compound & space group & case & method & result \\
\hline
monoclinic Mg4InGa3Sb4Se4 & Pm & - & DFT-HSE06 & calculated band gap 1.43 eV \\
orthorhombic KFePtO4 (potassium iron platinum oxide) & Pnma & - & r2SCAN+U & mass density 6.21 g/cm^3; formation energy ΔEcp relative to the most competing phases 71 meV/atom \\
monoclinic C16H20B2N2 & P21/c & - & r2SCAN+D4 & heat of formation 0.00 eV atom⁻¹ \\
tetragonal FeCu intermetallic & P4/mmm & (110)-oriented surface & DFT-r2SCAN & surface energy σ 2.05 J/m² \\
orthorhombic GdMnCu4 intermetallic & Cmmm & - & DFT-r2SCAN & bulk modulus 107 GPa \\
rhombohedral Na6Ni3Si34 (sodium nickel silicide) & R-3m & - & DFT-HSE06 & cell volume per atom 18.4 Å^3/atom \\
monoclinic Ca3Bi2O6 (calcium bismuth oxide) & P21/c & - & DFT-r2SCAN & heat of formation -2.24 eV atom⁻¹ \\
monoclinic RaPtH3 (radium platinum hydride) & C2/c & (001)-oriented surface & r2SCAN+rVV10 & surface energy σ 0.47 J/m² \\
hexagonal ordered Ta1.5Nb0.5N3 & P63/mcm & - & r2SCAN+rVV10 & mass density 9.97 g/cm^3; formation energy ΔEcp relative to the most competing phases 299 meV/atom; cohesive energy of the solid 7.09 eV atom⁻¹; Fermi-level density of states 0.35 per eV per atom \\
orthorhombic Ba2GeAs2P2 & I212121 & temperature: 600, carriers: electrons, doping: 19 & DFT-r2SCAN & longitudinal modulus CL as entered in AMSET 78 GPa \\
monoclinic ZrSnO4 (zirconium tin oxide) & P2/c & - & DFT-r2SCAN & mass density 6.21 g/cm^3; formation energy ΔEcp relative to the most competing phases 40 meV/atom; cohesive energy of the solid 6.15 eV atom⁻¹ \\
trigonal Cu5AuO3 (copper gold oxide) & P-3m1 & temperature: 300 & Boltzmann equation in PET-MAD, on a structure that the potential relaxed and DFT didn't & mean phonon thermal conductivity κph at 300 K from the Peierls-Boltzmann equation with a learned interatomic potential 2.73 W m⁻¹ K⁻¹; lattice thermal conductivity along the most conductive direction at 300 K from the Boltzmann transport equation with a machine-learned potential 2.77 W m⁻¹ K⁻¹; LTC in the most thermally resistive direction at 300 K from the phonon Boltzmann equation with MLIP force constants 2.63 W m⁻¹ K⁻¹; ratio of κL along the most conductive direction to that along the least conductive at 300 K (Boltzmann transport, ML interatomic potential) 1.05; κL,avg (300 K, isotopically pure, BTE, MLIP) 2.79 W m⁻¹ K⁻¹; avg. phonon linewidth/frequency (300 K, BTE, ML potential) 2.66 % \\
Pd4Cu3H3 & I4mm & - & r2SCAN+rVV10 & cell volume per atom 10.1 Å^3/atom \\
monoclinic Sr2Ru3O8 (strontium ruthenium oxide) & C2/m & - & DFT-r2SCAN & mass density 5.60 g/cm^3; formation energy ΔEcp relative to the most competing phases 39 meV/atom; cohesive energy of the solid 5.29 eV atom⁻¹ \\
tetragonal ordered Cd0.5Zn0.5S & I-42d & - & r2SCAN+rVV10 & calculated smallest direct band-gap energy Eg,dir 1.96 eV \\
orthorhombic MgNb2O4 (magnesium niobium oxide) & Pbcn & - & DFT-r2SCAN & heat of formation -2.75 eV atom⁻¹ \\